Q: What does DFT (r2SCAN) give for rhombohedral cobalt technetium fluoride CoTcF6 in R-3, No. 148?
A: The average volume per atom is 12.7 Å³/atom.

Q: What does HSEsol give for SrLu2ZnO5 in P3m1?
A: The calculated minimum direct band gap is 4.05 eV, the density is 8.06 g/cm³ and the signed distance to the hull of all other phases (positive above) is 160 meV/atom.